Computed values

## initially bare wurtzite ZnO(10-10) slab with 1.5 adsorbed HCl per nm², 1.34 nm² slab cell
rev-vdW-DF2//r²SCAN+rVV10 results
vacuum level offset between the modified and unmodified surfaces (modified minus unmodified), referenced to the bulk-like region of the slab: 0.77 eV

## HBr-dosed m-HfO2(-111), initially clean, at an uptake of 5.3 HBr nm⁻², 1.31 nm² slab cell
rev-vdW-DF2//r²SCAN+rVV10 results
remark: a rebuilt layer, which a real surface needn't reach
vacuum level offset between the modified and unmodified surfaces (modified minus unmodified), referenced to the bulk-like region of the slab: 1.17 eV